First-principles data

| crystal | space group | system | method | remark | result |
|---|---|---|---|---|---|
| silicon (100) surface in the 2×1 reconstruction with one chlorine atom at each end of every dimer | - | etch step (*Si)2(*SiCl)CCl + HCl(g) → (*Si)2CHCl + *SiCl2 (HCl breaking the C-Si dimer bond; C in place of the reacting Si atom), in-plane cell area of 1.18 nm² | r²SCAN+rVV10 | this method missed its lab check on barriers; a lower path may exist | activation energy from the adsorbed state 1.78 eV; TS energy relative to isolated reactants 1.62 eV; back-reaction barrier 3.03 eV; overall activation energy (maximum energy increase from any state to any subsequent state) 1.78 eV |
| wurtzite ZnO | P63mc | Ga on Zn's site next to N on O's site, charge +1, spin 1/2, about Cs symmetry, nucleus: Zn with 3 O at 1.93 to 1.94 Å and 1 N at 2.15 Å, 2.15 Å from the atom with the most spin | HSE06 | - | quadrupole coupling constant of ⁶⁷Zn 35.4 MHz; asymmetry of the EFG tensor 0.22; spin density integrated over the atom's Voronoi cell 0.057 electrons; atomic s spin population ρ_s (PAW sphere) -0.005 electrons; site-projected net spin of p character (PAW sphere) 0.023 electrons; integrated d spin density inside the atomic PAW sphere 0.035 electrons |
| MgZnO2:Mo (space group Pmc2₁) with Mo substituting 6.25% of Mg, [Mo_Mg] = 1.3×10²¹ cm⁻³ | - | ordered alloy, periodic array of neutral dopants, at the undoped r2SCAN lattice, third-lowest competing form, site symmetry m | r2SCAN | not checked against measurements | energy relative to the lowest-energy form with site symmetry 1 0.30 eV; average Mo nearest-neighbor distance 2.035 Å; d_min(Mo–NN) 1.942 Å; length of the longest bond between molybdenum and its nearest neighbours 2.142 Å; Mo off-center displacement 0.35 Å; total magnetic moment per dopant 1.01 μB |
| Cu | Fm-3m, no. 225 | decohesion at a (111) layer of tin atoms substituting for copper, Sn areal density 9.04 nm⁻², i.e. 1 per 2 in-plane primitive cells, uncharged cell, interlayer spacing 2.06 Å at the cut | r2SCAN | the guests by themselves already part the crystal | normal traction T_n at rigid opening δ = 0.25 Å 7.13 GPa; normal traction T_n at rigid opening δ = 0.45 Å 8.73 GPa; normal traction T_n at rigid opening δ = 0.51 Å 8.81 GPa; normal traction T_n at rigid opening δ = 0.65 Å 8.52 GPa; normal traction T_n at rigid opening δ = 0.9 Å 7.29 GPa; normal traction T_n at rigid opening δ = 1.4 Å 4.41 GPa |